With rev-vdW-DF2, we obtain for the reaction Si2H6* → 2 SiH3* on Ni/Si-terminated NiSi(111) precovered with 0.6 iPr-dad per nm² (1.54 nm² cell, iPr-dad: 1,4-diisopropyl-1,4-diazabutadiene) (remark: this method missed its lab check on clean surfaces' barriers; the clean surface's value is doubtful; the clean surface's cell may differ in width) an energy of the transition state less that on the clean surface, both relative to the gas of -0.10 eV.